formula	system	method	remark	result
Si(001)-(2×1):H surface (termination intact outside the sites involved)	band of the Si-H stretch of SiH2 bonded to two Si (the higher in wavenumber of 2 such; one mode per cell) at the reacting site before the step Cl* + H* → HCl(g) (with both atoms from the first of two neighbouring top atoms that aren't dimerised (SiH-Cl and SiH-H); each site atom also has an outer H), A_cell = 2.4 nm²	r2SCAN+rVV10	-	harmonic wavenumber 2234 cm-1; anharmonic wavenumber (Morse estimate) 2159 cm-1; harmonic wavenumber with D in place of H 1608 cm-1
α-cristobalite SiO2(101) slab bearing 4.9 single silanols (≡Si-OH) per square nanometer of surface	loss peak (mostly the O-H stretch of OH bonded to Hf; the higher in wavenumber of 2 such) in the infrared difference spectrum (after less before, reacting groups only, field normal to the surface, 20 cm-1 line width) of the step Hf-O-H* + SiCl4 → Hf-O-SiCl3* + HCl (earlier: HfCl4 binds at O-H and loses Cl as HCl, then H2O replaces the grafted group's Cl with OH, releasing HCl (three times)), A_cell = 1.6 nm²	r2SCAN+rVV10	such values missed their lab check in r2SCAN+rVV10; the product may have lower forms	harmonic wavenumber 3928 cm-1